crystal & space group & method & remark & result \\
\hline
ordered Sn$_{0.5}$Si$_{0.5}$O$_2$ & F$\bar{4}$3m, No. 216 & revPBE & - & ν$_{VRH}$ 0.424; polycrystalline longitudinal sound velocity 6.827 km s⁻¹; polycrystalline transverse sound velocity 2.478 km s⁻¹; elastic Debye temperature θ$_D$ 291.8 K \\
GaNbTe$_2$ & P$\bar{3}$m1, No. 164 & PET-OMAD-S (machine-learned potential) & without LO-TO splitting & maximum zone-center phonon frequency (no LO-TO splitting) 226 cm^-1 \\